GGA-PBEsol run on monoclinic VH4O2BrCl in Cm (remark: not the ground state) finished: density ρ = 2.841 g/cm³, average nearest-neighbor distance = 1.389 Å, unit cell dimension a = 7.441 Å, b-axis length = 8.787 Å, c = 3.689 Å, conventional-cell β = 101.3 °
r²SCAN run on trigonal CaTiTeO6 in P312 finished: density ρ = 4.481 g/cm³, average nearest-neighbor distance = 1.983 Å, unit cell dimension a = 5.160 Å, c = 5.006 Å, mean Ca-site bond distance (CN = 6) = 2.401 Å
r²SCAN run on SrNa2SiSSe3 in Cm finished: density ρ = 3.640 g/cm³, average nearest-neighbor distance = 2.458 Å, unit cell dimension a = 7.552 Å, b-axis length = 10.77 Å, c = 6.109 Å, conventional-cell β = 127.7 °
r²SCAN run on cubic ordered YGa0.5Al0.5 in Fm-3m finished: density ρ = 4.942 g/cm³, average nearest-neighbor distance = 3.106 Å, unit cell dimension a = 7.172 Å, mean Y-site bond distance (CN = 8) = 3.106 Å
r²SCAN run on tetragonal AuGaSe2 in P-4m2 finished: density ρ = 7.164 g/cm³, average nearest-neighbor distance = 2.489 Å, unit cell dimension a = 4.001 Å, c = 6.148 Å, mean Au-site bond distance (CN = 4) = 2.595 Å
GGA-PBEsol run on Na2MoO2Te2 in C2/c finished: density ρ = 3.809 g/cm³, average nearest-neighbor distance = 2.134 Å, unit cell dimension a = 12.19 Å, b-axis length = 6.103 Å, c = 10.53 Å, conventional-cell β = 107.2 °
r²SCAN run on rhombohedral Rb3AuC4N4 in R3c finished: density ρ = 3.468 g/cm³, average nearest-neighbor distance = 1.695 Å, unit cell dimension a = 10.08 Å, c = 18.19 Å, mean Rb-site bond distance (CN = 8) = 3.181 Å
r²SCAN run on monoclinic Ru3Rh2Al5 in P2/m finished: density ρ = 8.091 g/cm³, average nearest-neighbor distance = 2.569 Å, unit cell dimension a = 6.664 Å, b-axis length = 2.975 Å, c = 6.667 Å, conventional-cell β = 90.06 °
r²SCAN run on Cd2Ge2PSbAs2 in C2 finished: density ρ = 5.379 g/cm³, average nearest-neighbor distance = 2.463 Å, unit cell dimension a = 12.77 Å, b-axis length = 6.030 Å, c = 6.048 Å, conventional-cell β = 116.9 °
r²SCAN run on MgTl2Se4 in P-42m finished: density ρ = 5.968 g/cm³, average nearest-neighbor distance = 2.616 Å, unit cell dimension a = 5.949 Å, c = 5.889 Å, mean Tl-site bond distance (CN = 4) = 2.681 Å
GGA-PBEsol run on triclinic SiCO4 in P1 finished: density ρ = 2.427 g/cm³, average nearest-neighbor distance = 1.442 Å, unit cell dimension a = 4.415 Å, b-axis length = 6.114 Å, c = 6.174 Å, average distance from Si to its 4 nearest neighbors = 1.637 Å
GGA-PBEsol run on orthorhombic ordered EuSe0.5Te0.5 in Pmmn finished: density ρ = 7.166 g/cm³, average nearest-neighbor distance = 3.025 Å, unit cell dimension a = 4.351 Å, b-axis length = 6.203 Å, c = 8.766 Å, mean Eu-site bond distance (CN = 6) = 3.094 Å
r²SCAN run on cubic NbPt3 in Pm-3m, +0.5% biaxial strain in the (001) plane finished: density ρ = 17.88 g/cm³, average nearest-neighbor distance = 2.808 Å, shortest bond length from Nb to its first coordination sphere = 2.808 Å, maximum first-shell bond length around niobium = 2.824 Å, out-of-plane strain normal to (001) = -0.615 %
r²SCAN run on trigonal LiYAl4 in P-3m1 finished: density ρ = 2.930 g/cm³, average nearest-neighbor distance = 2.839 Å, unit cell dimension a = 5.510 Å, c = 8.784 Å, mean Li-site bond distance (CN = 16) = 3.222 Å
GGA-PBEsol run on Al2CrN3 in C2/m finished: density ρ = 4.869 g/cm³, average nearest-neighbor distance = 2.026 Å, unit cell dimension a = 12.62 Å, b-axis length = 2.888 Å, c = 2.841 Å, conventional-cell β = 103.0 °
r²SCAN run on orthorhombic Cs2AuP in Cmcm finished: density ρ = 5.830 g/cm³, average nearest-neighbor distance = 3.026 Å, unit cell dimension a = 10.96 Å, b-axis length = 7.664 Å, c = 6.698 Å, average distance from P to its 2 nearest neighbors = 2.402 Å
GGA-PBEsol run on MoW5 in C2/m finished: density ρ = 17.97 g/cm³, average nearest-neighbor distance = 2.727 Å, unit cell dimension a = 9.967 Å, b-axis length = 3.151 Å, c = 6.295 Å, conventional-cell β = 108.4 °
r²SCAN run on W2MoPt in P4/mmm finished: density ρ = 17.62 g/cm³, average nearest-neighbor distance = 2.796 Å, unit cell dimension a = 3.973 Å, c = 3.934 Å, mean Mo-site bond distance (CN = 12) = 2.800 Å
r²SCAN run on cubic HfAuAl in F-43m, +1% biaxial strain in the (001) plane finished: density ρ = 10.90 g/cm³, average nearest-neighbor distance = 2.710 Å, shortest bond length from Al to its first coordination sphere = 2.710 Å, maximum first-shell bond length around aluminum = 2.710 Å, out-of-plane strain normal to (001) = -0.954 %
r²SCAN run on orthorhombic Zr2RhP in Amm2 finished: density ρ = 7.401 g/cm³, average nearest-neighbor distance = 2.612 Å, unit cell dimension a = 3.840 Å, b-axis length = 3.619 Å, c = 10.21 Å, mean Rh-site bond distance (CN = 2) = 2.512 Å
GGA-PBEsol run on tetragonal ordered Cd0.75Mg0.25Te in P-4m2 finished: density ρ = 5.322 g/cm³, average nearest-neighbor distance = 2.802 Å, unit cell dimension a = 4.588 Å, c = 12.92 Å, mean Mg-site bond distance (CN = 4) = 2.786 Å
GGA-PBEsol run on trigonal TlInRuH6 in P312 finished: density ρ = 6.401 g/cm³, average nearest-neighbor distance = 1.820 Å, unit cell dimension a = 4.682 Å
r²SCAN run on NaCl-type CrC, +0.8% biaxial strain in the (110) plane finished: density ρ = 5.956 g/cm³, average nearest-neighbor distance = 2.068 Å, shortest bond length from Cr to its first coordination sphere = 2.068 Å, maximum first-shell bond length around chromium = 2.086 Å, out-of-plane strain normal to (110) = -0.872 %
r²SCAN run on tetragonal HfPd2Au in I4/mmm finished: density ρ = 14.82 g/cm³, average nearest-neighbor distance = 2.856 Å, unit cell dimension a = 4.040 Å, c = 8.074 Å, mean Au-site bond distance (CN = 12) = 2.856 Å